Simulation summary

With r2SCAN+rVV10, we obtain for La₄ScTe₅ (space group R3̄m) a mean atoms-in-molecules (AIM) basin volume for La of 24.7 Å3, a mean atoms-in-molecules (AIM) basin volume for Sc of 13.2 Å3 and a mean atoms-in-molecules (AIM) basin volume for Te of 41.4 Å3.
With r2SCAN+rVV10, we obtain for Sc₄GeBr₆ (space group Pbam) a mean atoms-in-molecules (AIM) basin volume for Sc of 11.5 Å3, a mean atoms-in-molecules (AIM) basin volume for Ge of 30.3 Å3 and a mean atoms-in-molecules (AIM) basin volume for Br of 35.1 Å3.
Calculations on TlSbBr₆ (space group C2/c) with r2SCAN+rVV10 yield a mean atoms-in-molecules (AIM) basin volume for Tl of 29.8 Å3, a mean atoms-in-molecules (AIM) basin volume for Sb of 15.1 Å3 and a mean atoms-in-molecules (AIM) basin volume for Br of 36.0 Å3.
Calculations on Sc₃AlSe₆ (space group Cmc2₁) with DFT (r2SCAN) yield a mean atoms-in-molecules (AIM) basin volume for Sc of 11.3 Å3, a mean atoms-in-molecules (AIM) basin volume for Al of 6.3 Å3 and a mean atoms-in-molecules (AIM) basin volume for Se of 31.7 Å3.
Calculations on YZrAs2 (space group P4/mmm) with DFT (r2SCAN) yield a mean atoms-in-molecules (AIM) basin volume for Y of 14.6 Å3, a mean atoms-in-molecules (AIM) basin volume for Zr of 15.5 Å3 and a mean atoms-in-molecules (AIM) basin volume for As of 29.4 Å3.
With DFT (r2SCAN), we obtain for BaLaGe (space group P4/nmm) a mean atoms-in-molecules (AIM) basin volume for Ba of 33.4 Å3, a mean atoms-in-molecules (AIM) basin volume for La of 28.4 Å3 and a mean atoms-in-molecules (AIM) basin volume for Ge of 44.4 Å3.
Calculations on Y6AuS5 (space group C2/m) with DFT (r2SCAN) yield a mean atoms-in-molecules (AIM) basin volume for Y of 15.3 Å3, a mean atoms-in-molecules (AIM) basin volume for Au of 34.8 Å3 and a mean atoms-in-molecules (AIM) basin volume for S of 27.5 Å3.
With DFT (r2SCAN), we obtain for CaMnZnH₆ (space group P6₃/mmc) a mean atoms-in-molecules (AIM) basin volume for Ca of 13.4 Å3, a mean atoms-in-molecules (AIM) basin volume for Mn of 12.6 Å3, a mean atoms-in-molecules (AIM) basin volume for Zn of 12.1 Å3 and a mean atoms-in-molecules (AIM) basin volume for H of 6.5 Å3.
With r2SCAN+rVV10, we obtain for Li₈NpTe₆ (space group R3̄) a mean atoms-in-molecules (AIM) basin volume for Li of 4.1 Å3, a mean atoms-in-molecules (AIM) basin volume for Np of 22.0 Å3 and a mean atoms-in-molecules (AIM) basin volume for Te of 53.1 Å3.
With DFT (r2SCAN), we obtain for LiCdInF₆ (space group P4₂nm) a mean atoms-in-molecules (AIM) basin volume for Li of 3.2 Å3, a mean atoms-in-molecules (AIM) basin volume for Cd of 14.3 Å3, a mean atoms-in-molecules (AIM) basin volume for In of 11.3 Å3 and a mean atoms-in-molecules (AIM) basin volume for F of 15.1 Å3.
Calculations on Ba₂RuAuN (space group P4/mmm) with r2SCAN+rVV10 yield a mean atoms-in-molecules (AIM) basin volume for Ba of 25.4 Å3, a mean atoms-in-molecules (AIM) basin volume for Ru of 25.4 Å3, a mean atoms-in-molecules (AIM) basin volume for Au of 33.7 Å3 and a mean atoms-in-molecules (AIM) basin volume for N of 12.9 Å3.
With DFT (r2SCAN), we obtain for Ta2NbRu (space group P4/mmm) a mean atoms-in-molecules (AIM) basin volume for Ta of 15.6 Å3, a mean atoms-in-molecules (AIM) basin volume for Nb of 15.7 Å3 and a mean atoms-in-molecules (AIM) basin volume for Ru of 19.8 Å3.